First-principles data

amorphous InGaZnO4 (cooled at 3 K/ps), O atom (bonded to 2 In, 1 Ga and 1 Zn at 1.87 to 2.36 Å), defect-free, quenched sample 3
functional: r2SCAN
remark: such values missed their lab check; a learned potential made the glass
C_Q(¹⁷O): 4.71 MHz
EFG asymmetry parameter η: 0.31

amorphous multicomponent oxide with In, Ga and Zn cations in a mole ratio of 2:1:1, O atom (bonded to 1 In, 1 Ga and 1 Zn; 3.20 Å from the defect) at interstitial H (charge -1; as H on metal; nearest metals Ga at 1.6 Å, In at 2.1 Å, Ga at 2.9 Å, Ga at 3.3 Å and Ga at 3.7 Å)
functional: HSE06 on r²SCAN geometries
remark: such values missed their lab check; a learned potential made the glass; usually not the lowest form at this charge; includes a lasting rearrangement of the glass
C_Q(¹⁷O): 4.98 MHz